Within r²SCAN+rVV10, Ag2CdGeS2Te2 in Fmm2, #42 is found to have a near-Fermi-level density of states (DOS, window half-width ≈ 0.2 eV) of 0.046 states/eV per atom.

Within r²SCAN, Sc3AgGa2 in P4/mmm, #123 is found to have a near-Fermi-level density of states (DOS, window half-width ≈ 0.2 eV) of 0.681 states/eV per atom.

Co2Zn2Ge in P-3m1 (-2.4% uniaxial strain along [11-20], other dimensions held) was studied in r²SCAN, where its near-Fermi-level density of states (DOS, window half-width ≈ 0.2 eV) equals 0.572 states/eV per atom, its E_strained − E_unstrained equals 6.347 meV per atom and its tension-positive uniaxial stress equals -6.458 GPa.

Within AM05+SOC, Sc3Pt2 in P-3m1, #164 is found to have a near-Fermi-level density of states (DOS, window half-width ≈ 0.2 eV) of 0.567 states/eV per atom.

Within HSE06, CoPt2NiSi2 in R3m (+1.5% biaxial strain in the (0001) plane) is found to have a near-Fermi-level density of states (DOS, window half-width ≈ 0.2 eV) of 0.209 states/eV per atom, an E_strained − E_unstrained of 4.591 meV per atom and an average in-plane normal stress (+ tensile, − compressive) of 3.712 GPa.

GaAlAsN in P3m1, #156 was studied in SCAN, where its near-Fermi-level density of states (DOS, window half-width ≈ 0.2 eV) equals 0.066 states/eV per atom.

Cu2Zn4GeSi in P-6m2, #187 (using the Rh2Zn4GeSi cell parameters) was studied in SOGGA, where its near-Fermi-level density of states (DOS, window half-width ≈ 0.2 eV) equals 0.306 states/eV per atom.

Within HISS, CuYIn in P63/mmc, #194 is found to have a near-Fermi-level density of states (DOS, window half-width ≈ 0.2 eV) of 0.388 states/eV per atom, an isotropic shear modulus μ (Hill approximation) of 45.41 GPa, an aggregate Young's modulus Y (VRH) of 112.8 GPa, a νH of 0.242, a speed of sound (longitudinal, polycrystalline) of 4.434 km s⁻¹ and a transverse wave speed cT in a polycrystalline solid of 2.588 km s⁻¹.

Within LDA, B20 PtAl is found to have a near-Fermi-level density of states (DOS, window half-width ≈ 0.2 eV) of 0.198 states/eV per atom.

Within r²SCAN, CoRh2Zn in Cmmm (on the lattice of IrRh2Zn) is found to have a near-Fermi-level density of states (DOS, window half-width ≈ 0.2 eV) of 0.954 states/eV per atom, a Fermi-surface average of vF of 3.586 10⁵ m/s, a spin polarisation near the Fermi level of -50.50 % and a largest on-site spin moment of 2.225 Bohr magnetons.

4H-Ag in P63/mmc was studied in WC, where its near-Fermi-level density of states (DOS, window half-width ≈ 0.2 eV) equals 0.280 states/eV per atom and its Fermi-surface average of vF equals 13.44 10⁵ m/s.

Mo2RuRh3Si2 in I4mm, #107 (-2.4% [110] uniaxial strain) was studied in LAK, where its near-Fermi-level density of states (DOS, window half-width ≈ 0.2 eV) equals 0.416 states/eV per atom.

C15 TiCo2 (+3% (110) biaxial strain) was studied in HSE12, where its near-Fermi-level density of states (DOS, window half-width ≈ 0.2 eV) equals 0.660 states/eV per atom, its E_strained − E_unstrained equals 10.69 meV per atom and its average in-plane normal stress (+ tensile, − compressive) equals 8.621 GPa.

InAl3N3Sb in Pm, #6 was studied in HSE06, where its near-Fermi-level density of states (DOS, window half-width ≈ 0.2 eV) equals 0.120 states/eV per atom.

Within r²SCAN, Ba2MgCu in R3m, #160 is found to have a near-Fermi-level density of states (DOS, window half-width ≈ 0.2 eV) of 0.867 states/eV per atom and a Fermi-surface average of vF of 3.692 10⁵ m/s.

MnPbAl2 in I4/mmm, #139 was studied in r²SCAN, where its near-Fermi-level density of states (DOS, window half-width ≈ 0.2 eV) equals 0.370 states/eV per atom, its Fermi-surface average of vF equals 9.641 10⁵ m/s, its spin polarisation near the Fermi level equals 6.28 % and its largest on-site spin moment equals 4.014 Bohr magnetons.